Ti$_3$VRu$_8$Ni$_4$ [I4/mmm, No. 139] by PET-OMat-S (machine-learned potential) → transverse sound velocity v$_t$ of the polycrystalline aggregate 3.167 km s⁻¹, Debye temperature from elastic constants 445.6 K
Ta$_3$TiCu$_3$ [P$\bar{6}$m2, No. 187] by DFT (r2SCAN) → transverse sound velocity v$_t$ of the polycrystalline aggregate 2.625 km s⁻¹, Debye temperature from elastic constants 353.7 K
ordered Ta$_{1.25}$Nb$_{0.75}$MnIn [I4mm, No. 107] by MACE-MPA-0 (machine-learned potential) → transverse sound velocity v$_t$ of the polycrystalline aggregate 1.764 km s⁻¹, Debye temperature from elastic constants 230.0 K
Ag2BeSiTe2Se2 [C2, No. 5] by SevenNet-l3i5 (machine-learned potential) → transverse sound velocity v$_t$ of the polycrystalline aggregate 1.665 km s⁻¹, Debye temperature from elastic constants 188.1 K
ordered Ta$_2$Se$_{1.5}$S$_{1.5}$ [Pm, No. 6] by DFT (PBEsol) → transverse sound velocity v$_t$ of the polycrystalline aggregate 2.417 km s⁻¹, Debye temperature from elastic constants 303.7 K
Cs2PdSe2 [Pbam] by DFT (PBEsol) → transverse sound velocity v$_t$ of the polycrystalline aggregate 1.432 km s⁻¹, Debye temperature from elastic constants 151.5 K
NbVNi$_{12}$In$_2$ [I4/mmm, No. 139] by MACE-MPA-0 (machine-learned potential) → transverse sound velocity v$_t$ of the polycrystalline aggregate 3.084 km s⁻¹, Debye temperature from elastic constants 442.2 K
ordered PuSe$_{0.25}$S$_{0.75}$ [Pm$\bar{3}$m, No. 221] by MACE-MPA-0 (machine-learned potential) → transverse sound velocity v$_t$ of the polycrystalline aggregate 2.135 km s⁻¹, Debye temperature from elastic constants 248.5 K
BaSr2AlO [P4/mmm] by DFT (PBEsol) → transverse sound velocity v$_t$ of the polycrystalline aggregate 2.384 km s⁻¹, Debye temperature from elastic constants 259.4 K
Mo$_4$Pd$_7$Pt [C2, No. 5] by EAM (force field) → transverse sound velocity v$_t$ of the polycrystalline aggregate 1.461 km s⁻¹, Debye temperature from elastic constants 197.0 K
La3ScO6 [R3] by DFT (PBEsol) → transverse sound velocity v$_t$ of the polycrystalline aggregate 2.768 km s⁻¹, Debye temperature from elastic constants 371.5 K, harmonic average of the effective mass of holes over crystal directions 1.720 mₑ
ordered In$_{0.25}$Ga$_{0.5}$Al$_{0.25}$P$_{0.5}$As$_{0.5}$ [Fmm2, No. 42] by DFT (PBEsol) → transverse sound velocity v$_t$ of the polycrystalline aggregate 3.005 km s⁻¹, Debye temperature from elastic constants 351.5 K